Calculated properties

Calculations on SiH3N(CH3)2(g) + H2O2(g) → SiH2(N(CH3)2)(OOH)(g) + H2(g) with ωB97X-D3(BJ) yield a length of the reacting Si–H bond in the first reactant of 1.49 Å, a MBO(Si–H) for the reacting bond in the first reactant of 0.95, a q(Si) (Hirshfeld, reactant 1) of 0.34 e, a H–O interatomic distance for the bond undergoing reaction in the second reactant of 0.97 Å and a Mayer bond order (MBO) of the reactive H–O bond in the second reactant of 0.98. With r2SCAN + T-matrix and Boltzmann transport, we obtain for Cr_{Zn} in wurtzite zinc(II) oxide (No. 186) (charge state +1, 3 unpaired electrons, free-carrier scattering neglected, defect concentration 1 × 10²⁰ cm⁻³, directionally averaged) (remark: this method missed its lab check on dopants that give free carriers; the defect's scattering is probably a little low; leaves out scattering by the defect's spin or reorientation) a lattice thermal conductivity at 300 K with a boundary scattering length of 20 nm of 9.81 W/(m K), a lattice thermal conductivity at 300 K with a boundary scattering length of 100 nm of 17.7 W/(m K) and a lattice thermal conductivity at 300 K with a boundary scattering length of 1000 nm of 26.3 W/(m K). Calculations on the etch step (*Ge)GeH2F → *GeF + GeH2(g) (GeH2 leaving) on H/Ge(111) at a coverage of one H on every top-layer Ge atom (in-plane cell area of 1.25 nm²) with r2SCAN+rVV10 (remark: the saddle covers only part of the step) yield a Ge-F distance at the transition state (a bond that the reaction forms) of 1.95 Å, a scissile Ge–F bond length in the transition structure of 2.03 Å and a TS bond distance of the Ge–Ge bond cleaved in the reaction of 2.84 Å. With ωB97X-D3(BJ), we obtain for the gas-phase protonolysis TS for TaCl2F3 + HCl → TaCl3F2 + HF (singlet PES) an imag. freq. (abs. value) of 611 1/cm and a q_Hirshfeld (first reactant fragment) of -0.05 e. With a collision-limit estimate on ωB97M(2)//PBE0-D3(BJ), we obtain for the gas-phase reaction [LaMe3]2 → 2 LaMe3 (remark: not checked against measurements) a maximum possible log10 k∞ at 200 °C, k∞ in s⁻¹ of -6.3, a maximum possible log10 k∞ at 300 °C, k∞ in s⁻¹ of -1.8 and a maximum possible log10 k∞ at 400 °C, k∞ in s⁻¹ of 1.3. With HISS, we obtain for Sn on Si's site near the interface of SiO2 on Si3N4 (1.2 Å into the amorphous SiO2 from interface 2, at a site bonded to 1 N + 3 O) (remark: one site in one model; shallow levels aren't counted) a most stable defect charge state with the Fermi energy at the amorphous Si3N4 valence-band edge of 0.00 e and a thermodynamically stable charge state for E_F at the a-Si3N4 CBM of -2 e. With HISS, we obtain for a regular O atom (as a self-trapping site) near the interface of amorphous Al2O3 on amorphous InGa3Zn2O8 (3.8 Å into the amorphous Al2O3 from interface 2, at a site bonded to 2 Al, Fermi level at the VBM of amorphous InGa3Zn2O8) (remark: one site in one model; not checked against measurements) a formation energy of the +1 charge state from the as-built neutral site of -1.51 eV and a formation energy of the 0 charge state from the as-built neutral site of 0.00 eV. Calculations on the Te_{As}–Be_{Ga} center in zincblende gallium(III) arsenide (charge 0, atom: Te with 1 Be at 2.51 Å and 3 Ga at 2.67 Å, part of the defect) with r2SCAN ΔSCF (remark: such values missed their lab check, which had only other elements; one k-point can split like atoms by about 0.3 eV) yield a Te 3d core-level shift with respect to Te_As in the +1 charge state of -0.34 eV, an initial-state component of the Te 3d XPS chemical shift, referenced to tellurium substituting for arsenic in the +1 charge state of -0.38 eV and a final-state contribution to the Te 3d core-level shift relative to Te on the As site in charge state +1 of 0.04 eV. With PBEsol, we obtain for diffusion of the interstitial O along the (011) twin boundary in MnP-type NiSi (remark: not checked against measurements; some host atoms leave their sites in the lowest form) a defect segregation energy with respect to bulk NiSi (negative = bound) of -0.45 eV. With HSE06, we obtain for Ir_{Zn} in orthorhombic ordered Mg0.5Zn0.5O (No. 26) (ordered phase of the alloy) a r_min(Ir–O), charge state q = +3 of 1.84 Å, an off-center displacement of Ir (charge state +3) of 0.32 Å, a r_min(Ir–O), charge state q = +2 of 1.93 Å, an off-center displacement of Ir (charge state +2) of 0.35 Å, a r_min(Ir–O), charge state q = +1 of 2.05 Å and an off-center displacement of Ir (charge state +1) of 0.29 Å. With harmonic transition-state theory on rev-vdW-DF2, we obtain for scission of surface-bound CCHCO into surface-bound CHC and CO on Ir(100) (remark: this method missed its lab check on barriers) a decadic logarithm of the forward rate coefficient in s⁻¹ at 200 °C of 10.8, a decadic logarithm of the forward rate coefficient in s⁻¹ at 300 °C of 11.2, a decadic logarithm of the forward rate coefficient in s⁻¹ at 400 °C of 11.5 and a log10 of the backward rate constant in site⁻¹ s⁻¹ at 300 °C and unit coverages of -0.9. Calculations on polar Pca2₁ Hf0.5Zr0.5O2 containing Sr on 3.12% of cation sites together with compensating O-site vacancies on 1.56% of O sites ((001) thin film, in-plane biaxial strain 0%, one Zr16Hf15SrO63 quasirandom supercell, homogeneous ferroelectric switching along the polar/spacer layer-exchange path) with r²SCAN (remark: not checked against measurements) yield an energy of the switched state relative to the initial state, with the dopant sites unchanged of 18.6 meV per formula unit and a ½ΔP on switching, c-axis component of 47.2 μC/cm². With HSE06 on r2SCAN geometries, we obtain for ZnSe (F-43m) with In on 6.25% of the Zn sites (1.4×10²¹ cm⁻³) (periodic array of neutral dopants, at the undoped r2SCAN lattice, no spin-orbit coupling) (remark: not checked against measurements) a calculated energy gap of the pure host crystal of 2.377 eV. Calculations on HBr adsorbed at the bare (110) facet of InAs (adsorbed as the whole molecule, 0.64 per square nanometre) with ωB97M-V//r2SCAN+rVV10 (remark: the same calculation in r2SCAN+rVV10 missed its lab check; at best metastable, as a reacted form is lower in r2SCAN+rVV10) yield a ΔE_ads (negative means binding) of -0.41 eV. Calculations on Ag-vacancy-assisted migration of Ag-site Mg in cubic elemental silver (No. 225) (path: the lowest for long-range travel) with PBEsol yield an activation barrier for hopping of 0.68 eV. With HISS, we obtain for the Va_{Si}–S_{C} center in 4H-silicon carbide (at the h site of C and the k site of Si, spin moment 2 μB in charge state 0 and 1 μB in charge state -1) (remark: the spin is unsure; such values missed their lab check) a classical (Franck-Condon) emission energy for radiative electron capture at charge 0 of 1.01 eV, an E_opt (vertical), electron photoionization to the conduction band from charge -1 of 1.92 eV, a vertical photoluminescence energy for hole capture at charge -1 of 1.76 eV and a Franck-Condon photoionization energy for hole release from charge 0 of 2.67 eV. With TASK on r2SCAN geometries, we obtain for GaSb (F-43m) with Sn on 3.12% of the Sb sites (5.5×10²⁰ cm⁻³) (periodic array of neutral dopants, at the undoped r2SCAN+rVV10 lattice, no spin-orbit coupling) (remark: not checked against measurements) a ratio of doped to pristine band group velocity at the Fermi level, with supercell folding corrected for of 1.01, a retained spectral weight (unfolded band, Fermi surface) of 93 %, a fraction of the band's weight on tin at the Fermi surface of 4.9 % and a percentage contribution of the replaced atom to the undoped band at the Fermi level of 2.4 %. With LDA on r2SCAN+rVV10 geometries, we obtain for a Pca2_1 Hf0.5Zr0.5O2(001) ferroelectric capacitor with W(001) electrodes under short-circuit boundary conditions (8 cation layers thick, ordered alloy, bcc W strained to match the film, abrupt interfaces, single domain, polarization referenced to cubic fluorite) (remark: not checked against measurements; the electrode is strained by up to 5.2%) an out-of-plane electric field E_z inside the film (negative if antiparallel to P) of 1.7 MV/cm. Calculations on the etch step SF6(g) → F (on 2 Zr) + SF5 (on 1 O and 1 Zr) (SF6 breaking its S-F bond) on clean m-ZrO2(001) (cell area 1.07 nm²) with r2SCAN+rVV10 (remark: the surface is metastable, as it has a lower form) yield a Bader charge of the reacting Zr atom in the activated complex of 2.67 e, a Bader charge of the reacting O atom in the activated complex of -1.00 e, a Bader charge of the reacting S atom in the activated complex of 3.49 e and a Bader charge of the reacting F atom in the activated complex of -0.71 e. With LAK on r2SCAN geometries, we obtain for an O atom (bonded to 3 In and 1 Zn at 2.07 to 2.32 Å) in a-In-Zn-O (cation ratio In:Zn = 2:1) (defect-free, melt-quenched sample 7) (remark: such values missed their lab check; a learned potential made the glass) a NQCC C_Q for ¹⁷O of -3.65 MHz. Calculations on the Zn_{Ga}–Si_{Ga} center in monoclinic IGZO (No. 10) (ordered-cation model, N↑ − N↓ equivalent to 1 μB at q = +1 and 0 μB at q = 0) with HSE06 + one-dimensional multiphonon theory (remark: from an extrapolated curve; such values missed their lab check badly, and real capture can be far faster) yield a direct non-radiative multiphonon capture cross-section for holes at 300 K, defect initially in charge state 0 of 1.8e-15 cm², a direct non-radiative multiphonon capture cross-section for holes at 150 K, defect initially in charge state 0 of 1.6e-15 cm², a direct non-radiative multiphonon capture cross-section for holes at 450 K, defect initially in charge state 0 of 2e-15 cm², a nonradiative hole capture coefficient at 300 K, direct multiphonon emission, for a centre initially in charge state 0 of 1.5e-08 cm³/s and a local Arrhenius activation energy of the cross-section for capturing a hole at charge 0, near 300 K of 0.01 eV. Calculations on the reaction 1/2 N2(g) → N(surface) on initially clean Ru(10-10) after adsorption of 17.4 N atoms per nm² (cell area 0.92 nm²) with RPBE//r2SCAN+rVV10 (remark: r2SCAN+rVV10 missed its lab check; a rebuilt layer, which a real surface needn't reach; r2SCAN+rVV10's magnetism here may be an artefact) yield an average reaction energy from zero to this coverage of 0.30 eV and a mean ΔE_rxn from 13.1 nm⁻² up to this coverage of 0.77 eV. With rev-vdW-DF2, we obtain for Ni(CH2CHCH2)Cp adsorbed on Al-terminated NiAl(100) (remark: this method missed its lab check on binding energies) a harmonic ΔG_ads at 200 °C, 10 Pa of -2.36 eV, a harmonic ΔG_ads at 300 °C, 10 Pa of -2.07 eV and a harmonic ΔG_ads at 400 °C, 10 Pa of -1.77 eV. Calculations on vacancy-mediated Ti diffusion in cubic ruthenium monosilicide (No. 221) (Ru sublattice, paired with V_Ru, rich limits at the elemental references or the onset of spontaneous vacancy formation, other compounds not considered) with optB86b-vdW on r2SCAN geometries (remark: the same calculation in r2SCAN missed its lab check; an upper bound; sensitive to the numerical settings; diffusion in real samples may be far faster) yield an activation energy of diffusion with equilibrium vacancies, Ru-rich of 4.63 eV and an activation energy of diffusion with equilibrium vacancies, Si-rich of 4.02 eV.